{"compound": "CsCl-type VRu", "system": "point defect Nb_V, 1 in 16", "method": "r²SCAN", "density of states within about 0.4 eV of the Fermi level [states/eV per atom]": 1.418}
{"compound": "In2Ga2Al2P3Sb2As", "space_group": "P1", "method": "r²SCAN", "remark": "doubtful: the gap is so narrow that the bands may be inverted", "mean electron mass [electron masses]": 0.15}
{"compound": "Mg2IrZn2", "space_group": "C2/c", "system": "(001) surface, 6.6 Å film", "method": "PBEsol", "remark": "doubtful", "density of states within about 0.2 eV of the Fermi level [states/eV per atom]": 0.359}
{"compound": "Cs2VBr6", "space_group": "Fm-3m", "system": "point defect Se_Br, 1 in 24", "method": "HSE06", "density of states within about 0.4 eV of the Fermi level [states/eV per atom]": 0.001, "net spin moment of the cell [μB]": 3, "largest spin moment on one atom [μB]": 1.456}